r2SCAN+rVV10 gives single Ru atom on freestanding pristine monolayer MoS2 in the 1H phase (adsorbed state, relaxed) (remark: this method missed its lab check) a distance from the sheet's mid-plane of 2.70 Å.

HSE06-D3(BJ)//r2SCAN+rVV10 predicts that the etch step (*Si)2(*SiH)SiH + HCl(g) → (*Si)(*SiH)SiHCl + *SiH (HCl breaking the Si-Si back bond) on Si(100)-(2×1), with one H on each dimer atom (1.18 nm² cell) (remark: not checked against measurements) has an adsorption energy before reaction (negative if bound) of -0.22 eV and a reaction energy (from the separated reactants to the product) of -0.19 eV.

transition-state theory on r2SCAN+rVV10 predicts that the reaction O-H* + HfCpCl3 → O-HfCl3* + CpH (HfCpCl3 = trichloro(cyclopentadienyl)hafnium) at a full inhibitor layer of acetic acid (bound by AcOH + OH* → C2H3O2* + H2O; 3.4 per nm²) on amorphous SiO2 film surface with an areal OH density of 4.1/nm² (1.45 nm² surface unit cell, gas-phase pressure of 10 Pa) (remark: not checked against measurements; one patch of a glass that a learned potential made; the slab has a lower form; with estimated vibrations) has a log10 of the prefactor of the reaction from the adsorbed state in s⁻¹ (250 °C) of 13.2 and a log10 of the rate constant of the reaction from the adsorbed state in s⁻¹ (250 °C) of -9.6.

rev-vdW-DF2 on r2SCAN+rVV10 geometries predicts that one Ir atom on substrate-free monolayer 1H-WSe2 with a W-centred vacancy complex that includes all six Se neighbours, three from each face (remark: the same calculation in r2SCAN+rVV10 missed its lab check; the empty opening is metastable) has a binding energy (at its deepest site, against the free atom, positive if bound) of 8.38 eV and an energy relative to an adatom on the pristine sheet (at its deepest site) of -5.55 eV.

r2SCAN+rVV10 gives the etch step HCl(g) → Cl (on 2 Ru) + H (on 3 Ru) (HCl breaking its H-Cl bond) on bare ruthenium (10-10) facet (0.92 nm² supercell) (remark: not checked against measurements; its electronic state is in doubt; r2SCAN+rVV10's magnetism here may be an artefact) a reaction energy (from the separated reactants to the product) of -2.45 eV.

harmonic transition-state theory on RPBE//rev-vdW-DF2 predicts that SiH3F* → SiH2F* + H* on Ni/Si-terminated NiSi(111) (remark: no saddle was found on the path) has a log10 of the backward rate constant in s⁻¹ (300 °C, per site at unit coverages) of 1.3 and a log10 of the reaction probability per collision from the gas (300 °C) of -5.6.

r2SCAN with semicore states predicts that an O atom (bonded to 2 Ga and 1 Zn at 1.89 to 2.03 Å) in melt-quenched amorphous InGaZnO4 (quench rate 270 K/ps) (sample 7, generated by quenching, no defect introduced) (remark: such values missed their lab check; a learned potential made the glass; the sign means little, as η is near 1) has a quadrupole coupling C_Q of ¹⁷O of 5.01 MHz.

ωB97M-V/SMD//B3LYP-D4 gives the oxidative reaction of CH3C(O)OOH with the Ge–Ge linkage of Ge(OH)3–GeH3 (a molecular model of germanium) in aqueous medium (reactants plus 3 explicit H2O, etchant conc. 1 M, multistep oxidative route) (remark: this method missed its lab check) an electronic energy of the reactant complex relative to the separated reactants of -46.6 kJ/mol, an electronic energy of the first transition state relative to the separated reactants (Ge-O forms) of 9.0 kJ/mol, an electronic energy of the intermediate relative to the separated reactants (adduct) of -1.9 kJ/mol, an electronic energy of the second transition state relative to the separated reactants (Ge-O forms, Ge-Ge breaks and O-O breaks) of 50.1 kJ/mol and an electronic energy of the product complex relative to the separated reactants of -423.9 kJ/mol.

LDA predicts that monoclinic (P21/c) Hf0.5Zr0.5O2 (clamped to the polar phase's (101) plane at +3% biaxial strain, in its own lowest orientation, one quasi-random Hf16Zr16O64 cell) (remark: not checked against measurements) has a calculated band gap of 4.15 eV.

r2SCAN gives B in place of Si at the (113) twin boundary in C54-phase TiSi2 (1.4 solutes/nm², a < b < c setting) (remark: not checked against measurements) a segregation energy from the same sort of site in bulk TiSi2 (negative if bound) (most stable site) of -1.74 eV.

ωB97X-D3(BJ) predicts that gaseous HfCl2(NMe2)2⁺ (doublet, cation of: dichlorobis(dimethylamido)hafnium) has a lowest Hirshfeld spin population on one dimethylamido ligand of 0.18 and a highest Hirshfeld spin population on one dimethylamido ligand of 0.85.

r2SCAN+rVV10 predicts that a top Zr atom (originally bonded to 6 O) carrying 1 acac (the surface has 1 H on its O atoms) on clean m-ZrO2(-111) (1.33 nm² supercell) has a Bader charge of the Zr atom of 2.74 e, a total Bader charge of the ligands of -0.73 e, an outward displacement of the Zr atom of 0.15 Å, a length of the Zr atom's shortest bond to the surface of 2.15 Å and a number of the Zr atom's remaining bonds to the surface of 6.

ωB97M-V//r2SCAN+rVV10 gives dicobalt hexacarbonyl tert-butylacetylene adsorbed on bare AlN(10-10) (coverage 0.59 per nm², reacted: 2 of its C on 1 N, 4 of its O on 1 Al, 1 of its Co on 1 Al, rearranged, and in the adsorbate 1 C-C and 1 Co-C bonds formed) (remark: not checked against measurements; other products may be lower) a reactive adsorption energy from the gas (negative if exothermic) of -6.34 eV.

HSE06 band edges on the r2SCAN+rVV10 line-up gives the short-circuited Ru(0001)/Pca2_1-Hf0.5Zr0.5O2(111)/Ru(0001) heterostructure (6 cation planes thick, ordered alloy, hcp Ru strained to fit the film, abrupt single-domain model, polarization counted from cubic fluorite, with La in place of all the outermost cations and 1/2 O removed for each outermost cation at its top interface, polarized toward the top interface) (remark: this method missed its lab check) an electron barrier (interface that the polarization points away from) of 2.17 eV, an electron barrier (interface that the polarization points toward) of 2.62 eV, a hole barrier (interface that the polarization points away from) of 3.50 eV and a hole barrier (interface that the polarization points toward) of 3.06 eV.

BEEF-vdW on rev-vdW-DF2 geometries gives an ordered monolayer of the alcohol C18H38O (R-OH → RO* + H*, R = octadecyl, H* on a surface anion) on bare anatase TiO2(101) (3.45 molecules per nm², 2 per cell) (remark: this kind of calculation missed its lab check; such changes were mostly too negative; protons moved, so the layer isn't quite the equation's product) a change in work function on coating (the step in the vacuum level, with no band bending) of -1.71 eV.

HSE06 predicts that a vacancy of O next to a vacancy of O in HfSiO4 [I41/amd] (in its lowest form at each charge) (remark: an unsure charge correction; not checked against measurements) has a relaxation volume (charge +4, Fermi level at the valence band top) of 5.4 Å³ and a relaxation volume (charge +4, Fermi level at the conduction band bottom) of 21.2 Å³.